First-principles data

[r2SCAN+D3(BJ)] Bi4As2Se3 [P-3m1, trigonal], -0.75% uniaxial strain along [1-100]: calculated band gap Eg = 0.52 eV
[HISS] TiNbAs [P4/nmm, tetragonal]: calculated band gap Eg = 0.00 eV
[hybrid DFT (HSE06)] RuCu3Al3 [R3m, rhombohedral], +2% uniaxial strain along [11-20], other dimensions held: calculated band gap Eg = 0.00 eV
[hybrid DFT (HSE06)] Fr2CuCl5 [P4/mmm], +1.5% biaxial strain in the (001) plane, other dimensions held: calculated band gap Eg = 0.00 eV